DFT results

Be2Zn3Se2Te3 (Cm), neutral Be vacancy (next to 1 Se and 3 Te), 30-atom cell | DFT-HSE06 (remark: doubtful: the moment doesn't fit the electron count, so bands are partly filled on this k-mesh) | computed widest band gap in the vicinity of the Fermi level: 1.441 eV | computed E_gap (HOMO-LUMO): 0.000 eV | net spin magnetization integrated over the cell: 0.993 μB | maximum atom-resolved spin moment: 0.130 μB
Zr4N4Cl3I, sheet | DFT-r2SCAN | hole effective mass (harmonic mean over directions): 0.510 m_0
ordered Hf0.5Zr0.5S2 (Pc) | DFT-PBEsol (remark: doubtful) | ε(0): 24
RuNiGe4 (R-3m), neutral vacancy on the Ni sublattice, 24-atom host supercell, chemical potentials taken from the elemental phases | DFT-r2SCAN (remark: doubtful: it includes the strain energy of another functional's geometry) | E_form: 1.5 eV
GaAl2AsSb2 (Pm), neutral Al on the Ga site (next to 3 As and 1 Sb), 24 atoms per supercell | DFT-PBE | computed widest band gap in the vicinity of the Fermi level: 0.504 eV | computed E_gap (HOMO-LUMO): 0.504 eV
NiFe(10-10) (R-3m), 5.0 Å slab | PET-OMat-S (machine-learned potential) | surface energy γ: 2.3 J/m2
GaAlNP (Pmc21) | PET-OMAD-S (machine-learned potential) | mean atomic volume: 15 Å3/atom
ordered Hf0.5Ti0.5N(110) (P4/mmm), 4.4 Å slab | DFT-PBEsol | average DOS within approximately ±0.2 eV of the Fermi level: 0.520 states/eV per atom
Cu3In2AlO6 (C2/m) | DFT-PBE | ΔH_f: -1.4 eV per atom
ordered Sn0.125Si0.875C (Cm), neutral vacancy on the C sublattice (site 5 of 8), 32-atom host supercell, chemical potentials taken from the elemental phases | LAK (remark: doubtful: it includes the strain energy of another functional's geometry) | E_form: 5.2 eV
In2Ga2AlAs5 (R3m) | PET-OMAD-S (machine-learned potential) | second-order elastic constant C44: 26.06 GPa | Poisson's ratio (Voigt–Reuss–Hill average): 0.281 | Vickers hardness H_V from an empirical formula: 4.558 GPa | speed of sound (longitudinal, polycrystalline): 4.401 km s⁻¹ | polycrystalline shear wave velocity: 2.427 km s⁻¹ | Debye temperature from elastic constants: 275.5 K
In5P3AsSb (R3m) | DFT-PBEsol | computed energy gap: 0.0 eV
molybdenum diphosphide (MoP2) (Cmc21), (010) face, 5.6 Å slab | DFT-PBE | E_vac − E_F: 4.9 eV
spinel MnIn2O4 | DFT-PBEsol | maximum atom-resolved spin moment: 4.375 μB
Ta2TiC3 (P-3m1), neutral vacancy on the Ta sublattice, 24 atoms per supercell | DFT-PBE | mean outward NN displacement Δr around the defect: 0.047 Å | max. displacement of host atoms: 0.073 Å
VCuO4 (Imma) | rev-vdW-DF2 | unit-cell edge length a: 5.656 Å | unit-cell parameter b: 6.143 Å | lattice parameter c: 7.569 Å